Simulation summary

We ran r²SCAN on vanadium substituting for Si next to Ga substituting for Si in 4H-SiC (space group No. 186) (4H, Q = 0, Si–C bonds of 1.89–1.90 Å (4 bonds) at one Si site and 1.88–1.89 Å (4 bonds) at the other) (remark: such values missed their lab check) and found that its defect-induced change in the 1s binding energy of one carbon atom 1.2 Å from the center of the defect (initial-state model, relative to the perfect crystal) is 0.12 eV, its mean C 1s BE shift vs. defect-free bulk in the initial-state approximation (2 atoms 2.5 Å from the defect centre, lower-valued of 2 groups at this distance) is -0.46 eV, its initial-state C 1s core-level binding energy shift relative to the pristine crystal, averaged over 2 atoms at 2.5 Å from the defect center (higher value of 2 inequivalent site types at that distance) is 0.24 eV, its initial-state Si 2p core-level binding-energy shift relative to the perfect crystal, averaged over 2 atoms 2.7 Å from the defect center is -0.04 eV, its defect-induced change in the 1s binding energy of one carbon atom 3.3 Å from the center of the defect (initial-state model, relative to the perfect crystal) is 0.27 eV and its defect-induced change in the 1s binding energy of one carbon atom 3.4 Å from the center of the defect (initial-state model, relative to the perfect crystal) is -0.37 eV.